| Formula | Space group | Case | Functional | Remark | Result |
|---|---|---|---|---|---|
| orthorhombic TaRuSi | Pnma | - | HSE06 | - | density of states within about 0.4 eV of the Fermi energy 0.455 states/eV per atom |
| tetragonal Co8Ge | I4/mmm | V_{Co}^0 center (next to 11 Co and 1 Ge), simulation box of 27 atoms | PBEsol | - | density of states within about 0.4 eV of the Fermi energy 1.129 states/eV per atom; spin polarisation near the Fermi level -52.47 %; total magnetic moment per cell 33.28 μB; max. atomic spin moment ms 1.607 μB |
| hexagonal VW5N6 | P-6m2 | C_{N} center (site 1 of 3), 1-in-24 replacement | rMS-RPBEl | - | density of states within about 0.4 eV of the Fermi energy 0.470 states/eV per atom |
| cubic ScTiMn4 | F-43m | Hf_{Sc} center, 1-in-4 replacement | r2SCAN | doubtful | density of states within about 0.4 eV of the Fermi energy 0.742 states/eV per atom; spin polarisation near the Fermi level 40.34 %; total magnetic moment per cell 14.63 μB; max. atomic spin moment ms 1.524 μB |